DFT results

HSE06 ΔSCF on r2SCAN+rVV10 geometries run on SiO2(101) (α-cristobalite, single SiOH: 4.9 nm⁻²), C atom (in a molecule with no bond to the surface; bonded to 3 C and Hf; one of 2 alike) of intact adsorbed Hf(MeCp)2Me(OMe), adsorbate coverage of 0.61 per nm² (remark: its lab check passed, but had no case like this) finished: C 1s core ionization energy (relative to the vacuum level of the surface with no adsorbate, calibrated using one experimental peak) = 290.21 eV